Computed values

Task: estimate the r2SCAN meta-GGA result for YZrNbO6 in Pban.
Answer: volumetric mass density 5.72 g cm⁻³, formation energy ΔE_cp relative to the most competing phases 26 meV/atom and cohesive energy E_c 7.23 eV/atom

Task: estimate the r2SCAN meta-GGA result for Ta3Ni4Pt2 in I4/mmm.
Answer: volumetric mass density 15.27 g cm⁻³, cohesive energy E_c 6.44 eV/atom and total density of states (TDOS) at E_F 0.378 per eV per atom

Task: estimate the r2SCAN meta-GGA result for LiNiCuIn in Pmmm.
Answer: volumetric mass density 7.43 g cm⁻³, cohesive energy E_c 3.22 eV/atom and total density of states (TDOS) at E_F 0.446 per eV per atom

Task: estimate the r2SCAN+rVV10 result for Ga7As3O18 in P-1.
Answer: volumetric mass density 6.20 g cm⁻³ and cohesive energy E_c 4.73 eV/atom